Simulation summary

We ran HSE06-D3(BJ)//r2SCAN+rVV10 on the etch step (*Ge)(*GeH)(*Si)SiH + H2O(g) → (*Ge)(*Si)SiH(OH) + *GeH2 (H2O breaking the Si-Ge dimer bond) on Si0.5Ge0.5(100)-(2×1), with one H on each dimer atom (at a site where one Si atom starts bonded to H at 1.49, Si at 2.36, Ge at 2.40, Ge at 2.45 Å, 1.22 nm² cell) (remark: r2SCAN+rVV10 missed its lab check on barriers; one random arrangement of the alloy) and found that its energy barrier from the adsorbed state is 1.16 eV, its relative energy of the transition state, with the separated reactants as zero is 1.00 eV, its transition-state energy relative to the final state, ETS − EFS is 1.62 eV and its overall activation energy, taken as the largest climb from any state to a later one is 1.16 eV.
When the band of the antisymmetric C-H stretch of CH3 bonded to N (the higher in wavenumber of 2 such; 2 modes per cell) at the reacting site after the step O-H* + Hf(NEtMe)4 → O-Hf(NEtMe)3* + HNEtMe on Si(100)-(2×1) with 0.5 ML OH and 0.5 ML H (one of each on every dimer, OH all on one side of the row) (simulation cell of 1.2 nm²) is calculated with rev-vdW-DF2 (remark: the product may have lower forms), the mean bond length ⟨r⟩ of the stretching bonds is 1.104 Å.
We ran transition-state theory on ωB97M-V//PBE0-D3(BJ) on the gas-phase reaction SnCl3(OiPr) → SnCl3(OH) + propene (remark: not checked against measurements) and found that its log10[k∞(200 °C)/s⁻¹] is -11.7, its log10[k∞(300 °C)/s⁻¹] is -7.2 and its log10[k∞(400 °C)/s⁻¹] is -4.0.
When an adatom of titanium on the FeB-type TiSi(010) surface terminated by both Si and Ti atoms (ideal bulk-truncated surface) is calculated with PBEsol + transition-state theory with r2SCAN vibrations (remark: the same calculation in r2SCAN missed its lab check on pure metals' adatoms; its lowest form is Ti on Si's site plus Si adatom; uses lower magnetic states in which it wasn't relaxed; this ideal face wouldn't be stable in equilibrium), the log10 of the defect diffusion coefficient in cm²/s at 300 °C perpendicular to [001] is -14.0, the log10 of the surface mass-transport diffusivity δD (cm³/s) at 100 °C across [001], stoichiometric crystal is -41.3, the log10 of the surface mass-transport diffusivity δD (cm³/s) at 300 °C across [001], stoichiometric crystal is -29.8 and the log10 of the surface mass-transport diffusivity δD (cm³/s) at 400 °C across [001], stoichiometric crystal is -26.6.
We ran r2SCAN on HSE06 geometries on the Fe_Ga defect in β-Ga2O3 [C2/m] (charge +1, spin 2, on the Ga site with 6 O at a mean 2.00 Å, about C1 symmetry, nucleus: Ga with 6 O at 1.92 to 2.15 Å, 3.11 Å from the atom with the most spin) (remark: the ground state is unsure; the isotropic part lacks core polarization; in a test radical the isotropic part was over 25% off the all-electron value) and found that its gallium-69 contact hyperfine constant is 5.21 MHz and its Ga-69 dipolar hyperfine constant A_dip (A∥ = A_iso + 2A_dip) is 0.82 MHz.
We ran ωB97M-V//ωB97X-D3(BJ) on the gas-phase dissociation LaCl2(OiPr)⁺ → LaCl(OiPr)⁺ + Cl (remark: not checked against measurements) and found that its ΔE of dissociation at 0 K is 1.44 eV.
When a C atom (bonded to 3 H and N; one of 8 alike) of intact adsorbed Ti(NMe2)4 on clean CoSi2(111) with the surface stacking sequence Si/Co/Si (adsorbed at an areal density of 0.91/nm²) is calculated with r2SCAN ΔSCF on r2SCAN+rVV10 geometries (remark: its lab check passed, but had no case like this), the C 1s XPS peak position on a Fermi-referenced binding-energy scale calibrated with one measured line is 285.38 eV.
When the etch step (*O)Si(OH)3 + H2O(g) + H2O(g) → *OH + H2O(g) + Si(OH)4(g) (H2O breaking the last Si-O back bond, with a second H2O as the proton's relay; once the site has reacted with 2 H2O) on a-SiO2 (4.1 OH/nm²) (at the Si atom initially coordinated to four O atoms at 1.61, 1.61, 1.63 and 1.65 Å, breaking the 1.63 Å bond, 1.45 nm² supercell) is calculated with r2SCAN+rVV10 (remark: one patch of a glass that a learned potential made; one site of one small amorphous model; the surface is metastable, as it has a lower form), the Si-O distance at the transition state (a bond that the reaction forms) is 1.73 Å, the O-H distance at the transition state (a bond that the reaction forms, shorter of two) is 1.10 Å, the O-H distance at the transition state (a bond that the reaction forms, longer of two) is 1.59 Å, the O-H distance at the transition state (a bond that the reaction breaks, shorter of two) is 1.02 Å, the O-H distance at the transition state (a bond that the reaction breaks, longer of two) is 1.34 Å and the scissile Si–O bond length in the transition structure is 1.92 Å.
We ran ωB97X-D3(BJ) on gaseous Co(MeCp)(CO)2⁺ (doublet, cation of: dicarbonyl(methylcyclopentadienyl)cobalt) and found that its net Hirshfeld charge on the Co atom is 0.18 e, its net Hirshfeld charge on the C₅H₄Me ligand is 0.44 e, its net Hirshfeld charge of each carbonyl (CO) ligand is 0.18 e, its spin population (Hirshfeld) of the cobalt atom is 1.00, its Hirshfeld spin on the C₅H₄Me ligand is -0.02 and its sum of the C and O Hirshfeld spin populations in each carbonyl ligand is 0.01.
When hexagonal MgNi3B2 [P6422] (geometry optimized at the r²SCAN level) is calculated with PBEsol, the average Fermi velocity is 2.51 ×10⁵ m/s.
When a single Cu adatom at a B step (with a triangular microfacet), with Al in every second site of its edge, of Cu(111) is calculated with r2SCAN+rVV10 (remark: the added element's arrangement is assumed), the first-neighbor distance to Cu at the foot of the step is 2.37 Å, the Bader atomic charge at the step foot is -0.22 e and the magnitude of the Hirshfeld-partitioned spin moment at the step foot is 0.00 μ_B.
We ran HSE06 on Zn on B's site in zinc-blende BAs (with the pure elements as reservoirs) (remark: not checked against measurements) and found that its midgap formation energy is 1.51 eV, its equilibrium charge state for a mid-gap Fermi level is -1 e, its E_form at the VBM (q = 0) is 2.04 eV and its E_form at the VBM (q = -1) is 2.42 eV.
We ran r²SCAN on Au on Rh's site at the top of the slip by 1/6[11-2] on (111) in Rh [Fm-3m] and found that its QTAIM charge of Au in the site adjacent to the fault plane is -0.28 e, its distance between gold and its closest atom, for Au on the site nearest the fault plane is 2.687 Å, its net atomic charge of Au from Bader analysis, far from the fault is -0.27 e, its Au nearest-neighbour distance far from the fault plane is 2.728 Å and its relaxation volume at a bulk-like site far from the fault plane is 3.6 Å3.
We ran HSE06 on the Pt_Ga defect in monoclinic InGaZnO4 [P2/m] (Ga and Zn ordered in rows, charge +2, spin 1/2, about C1 symmetry, nucleus: Ga with 5 O at 1.85 to 2.17 Å, 3.45 Å from the atom with the most spin) and found that its ⁶⁹Ga nuclear quadrupole coupling eQV_zz/h is 21.7 MHz, its asymmetry parameter of the electric-field-gradient (EFG) tensor is 0.85, its N↑ − N↓ in the atom's Voronoi cell is 0.009 electrons, its net s-electron spin within the atom's projector augmented-wave sphere is 0.002 electrons, its site-projected net spin of p character (PAW sphere) is 0.008 electrons and its Nd↑ − Nd↓ in the atom's PAW sphere is 0.005 electrons.
We ran CCSD(T)//ωB97X-D3(BJ) on the gas-phase reaction e + B(NH2)3 → NH2⁺ + B(NH2)2 + 2e (remark: not checked against measurements) and found that its thermochemical threshold at 0 K is 16.46 eV.
We ran optB88-vdW//rev-vdW-DF2 on CHC on the Al-terminated (100) surface of RuAl (remark: the same calculation in rev-vdW-DF2 missed its lab check) and found that its formation energy w.r.t. CH4(g) + H2(g) is 3.39 eV.
We ran one-shot HSE06 on r2SCAN+rVV10 orbitals and geometries on a freestanding (001)-oriented ZrO2 thin film 6 cation layers thick, cut from the ferroelectric orthorhombic Pca2_1 phase (c-axis polarization, 27 Å² cell, 1 H2O added to each surface, 1 H⁺ relocated from the positively poled to the negatively poled surface) (remark: not checked against measurements) and found that its surface energy σ (mean of both faces, relative to the crystal and free H2O at 0 K) is 0.68 J/m2, its ΔE vs. bulk m-phase (P21/c) and free H2O at 0 K is 251.8 meV per cation and its E(parent bulk) − E(monoclinic P21/c bulk) is 62.4 meV per cation.
When the gas-phase abstraction Ir(EtCp)(chd) + H → Ir(cyclo[CH2CHCHCHCHCH])(EtCp) + H2 (chd: 1,3-cyclohexadiene) is calculated with ωB97X-D3(BJ), the doublet TS entropy relative to isolated reactants (T = 298 K, p = 1 bar) is -98.6 J/(mol K) and the ZPE correction to the doublet barrier height measured from the isolated reactants is -6.7 kJ/mol.
We ran r2SCAN+rVV10 on (Al, F) co-doped rutile TiO2 with 1 Al replacing Ti and 1 F replacing O in 8 formula units (most stable configuration found, (001)-oriented film, -2% in-plane biaxial strain, Cm symmetry, axes of the ideal rutile cell, a ≤ b) (remark: not checked against measurements; undoped rutile TiO2 comes out much too soft; includes local shifts around the defects) and found that its mean polar off-centring of titanium along the a axis is 0.007 Å, its average polar shift of Ti in the b direction is 0.007 Å, its c component of the average Ti polar displacement is 0.051 Å and its ionic polarisation using formal charges is 8.6 μC/cm².
When the P_O defect in corundum (Al2O3) (1E20 defects/cc, defect charge -1, free-carrier scattering off) is calculated with r2SCAN + T-matrix and Boltzmann transport (remark: this method missed its lab check on dopants that give free carriers; the defect's scattering is probably a little low), the average phonon-defect scattering rate at 2 THz due to force-constant changes only is 1.3 ns⁻¹, the average phonon-defect scattering rate at 3 THz due to force-constant changes only is 7.6 ns⁻¹, the average phonon-defect scattering rate at 4 THz due to force-constant changes only is 33 ns⁻¹, the average phonon-defect scattering rate at 6 THz due to force-constant changes only is 240 ns⁻¹, the average phonon-defect scattering rate at 8 THz due to force-constant changes only is 210 ns⁻¹ and the average phonon-defect scattering rate at 12 THz due to force-constant changes only is 220 ns⁻¹.
When the reaction SiH4(g) → SiH3* + H* (dissociative adsorption; SiH3 goes to the N atom and H to the Ga atom) at two bonded surface atoms (bare Ga and bare N) on clean GaN (11-20) (surface supercell of 1.14 nm²) is calculated with RPBE//r2SCAN+rVV10 (remark: not checked against measurements), the E_ads before reaction (negative = bound) is 0.12 eV and the reaction energy ΔE, separated reactants → product is -0.92 eV.
When a Zn atom (bonded to 3 O; to 4 O without the defect; 3.72 Å from the defect) at an O vacancy holding one H (charge -1; as H on metal; the missing O was bonded to 3 In and 1 Zn; nearest metals Zn at 1.9 Å, In at 2.2 Å, In at 2.6 Å, In at 3.1 Å and Zn at 3.7 Å) in a-InGaZnO (In:Ga:Zn = 1:1:2) is calculated with LAK on r2SCAN geometries (remark: such values missed their lab check; a learned potential made the glass; metals trap two of the electrons, and in HSE06 such forms are almost never as stable as charge +1; includes a lasting rearrangement of the glass), the zinc-67 quadrupolar coupling C_Q is 42.7 MHz.
When the aqueous complexation reaction [Al(H2O)6]3+ + CH4N2O = [Al(CH4N2O)(H2O)5]3+ + H2O (ligand, in any protonation state: urea) is calculated with PBE0-D3(BJ)/SMD//B3LYP-D4 with 12 explicit outer waters (remark: the same calculation in ωB97M-V/SMD missed its lab check; the method's mean absolute error on like measurements is 2.2 log units), the log10 of the complex formation constant at 25 °C is 0.8.
We ran r2SCAN + spin-orbit coupling + Boltzmann transport with a constant mean free path on Mo3Re2C [P4132] (r2SCAN structure) (remark: not checked against measurements) and found that its transverse ordinary magnetoresistance Δρ/ρ0 (three-axis mean, B × mean free path = 100 T·nm) is 5.3 %, its transverse ordinary magnetoresistance Δρ/ρ0 (three-axis mean, B × mean free path = 1000 T·nm) is 91 %, its orbital Δρ/ρ (B ∥ I, three-axis average, Bℓ = 100 T nm) is 3.0 % and its orbital Δρ/ρ (B ∥ I, three-axis average, Bℓ = 1000 T nm) is 33 %.
When the aqueous cleavage of the Si-N bond of Si(SiH3)(NH2)2-NHSiH3 (a cluster model of silicon-rich nitride) by HF (3 added explicit waters, c(etchant) = 1 mol/L, associative path instead of the lowest path located) is calculated with PBE0-D3(BJ)/SMD//B3LYP-D4 (remark: this method missed its lab check; ωB97M-V's Si-N barriers are far below those from measured etch rates), the Gibbs free energy of activation ΔG‡ at 25 °C for the greatest climb from the reactants or any previously reached minimum is 75.2 kJ/mol.
We ran PBEsol ΔSCF on r2SCAN+rVV10 geometries on a surface Ta atom (bonded to H and 5 N; 0.5 Å below the adsorbate-free surface's top heavy atom) beside reacted HCl (split into Cl (on Ta) and H (on Ta)) on distorted cubic TaN(100) without adsorbates (adsorbed at an areal density of 0.65/nm²) (remark: its lab check passed, but had no case like this; the thin slab distorts; the surface is metastable, as it has a lower form; the slab is probably too thin, so it may be 0.4 eV off; its calibration, in a metal, may not carry over; other products may be lower) and found that its Ta 4f7/2 XPS peak position on a Fermi-referenced binding-energy scale calibrated with one measured line is 23.52 eV.
When the gas-phase dissociative electron attachment e⁻ + GaF3(PMe3) → GaF2(PMe3) + F⁻ is calculated with ωB97M-V//ωB97X-D3(BJ) (remark: not checked against measurements), the thermochemical threshold at 0 K is 2.27 eV.
When the Rh_i defect in monoclinic HfO2 (M_tot = 0 μ_B at q = +1, M_tot = 1 μ_B at q = 0) is calculated with r2SCAN + one-dimensional multiphonon theory with HSE06 coupling (remark: one charge is never the lowest (negative U); the host also self-traps holes; such values missed their lab check badly, and real capture can be far faster), the direct multiphonon hole capture cross-section at 300 K, charge state 0 is 1.8e-24 cm².
When the reaction MoCl5 → MoCl4* + Cl* at a full inhibitor layer of benzotriazole (bound by benzotriazole → C6H4N3* + ½ H2; 5.0 per nm²), less one molecule per cell, on bare TiN(100) (1.78 nm² cell) is calculated with optB88-vdW//r2SCAN+rVV10 (remark: not checked against measurements; the top may be a constrained point on the way into the layer), the transition-state level, with the zero of energy at the separated reactants is 0.37 eV and the transition-state energy difference between the inhibited and uninhibited surfaces (inhibited − uninhibited, each at its best site) is 5.44 eV.
We ran HSE06 on orthorhombic La3Pd4Zn4 [Immm] (r2SCAN-optimized geometry with lattice parameters a < b < c) and found that its ballistic-limit conductance per cross-sectional area, current crossing the (111) plane is 0.476 ×10¹⁵ S/m².
When an O atom (bonded to 3 In and 1 Zn; 3.59 Å from the defect) at interstitial H (charge -1; as a hydroxyl; nearest metals In at 2.5 Å, Zn at 2.7 Å, In at 2.7 Å, In at 2.8 Å and Zn at 3.1 Å) in amorphous In-Ga-Zn oxide (In:Ga:Zn = 3:1:1) is calculated with r²SCAN (remark: not checked against measurements; a learned potential made the glass; it may ionize in a larger cell; metals trap two of the electrons, and in HSE06 such forms are almost never as stable as charge +1; without the cell's charged background, about 0.2 eV higher per unit of positive charge; with the core hole its sign may differ), the initial-state O 1s core-level shift (CLS) from the mean O binding energy in the defect-free film is -0.12 eV and the initial-state O 1s core-level shift (CLS) from the same atom's binding energy in the pristine structure is -0.02 eV.
When the initial uptake of dichlorobis(cyclopentadienyl)hafnium after the inhibitor acetic acid (100 Pa; a full layer wherever it stays) on bare Cu(111) versus amorphous SiO2 with 4.1 OH per nm² (precursor at 10 Pa) is calculated with transition-state theory on r2SCAN+rVV10 (no better than guessing on published processes) (remark: this method missed its lab check on sticking probabilities; first steps on ideal surfaces, not a film's selectivity; one patch of a glass that a learned potential made; the limits are for a further step that takes 1 s or no time; the reference surface relaxed to a lower form; the slab has a lower form; this approach missed its lab check on selectivity; uptake on Cu(111) is rough; uptake on SiO2 is rough), the lower limit of the common logarithm of the Cu(111)-to-SiO2 uptake-rate ratio at 150 °C is -3.3, the lower limit of the common logarithm of the Cu(111)-to-SiO2 uptake-rate ratio at 250 °C is -4.8, the upper bound for the uptake rate on Cu(111) relative to that on SiO2, as log10, at 150 °C is 12.1 and the upper bound for the uptake rate on Cu(111) relative to that on SiO2, as log10, at 250 °C is 10.2.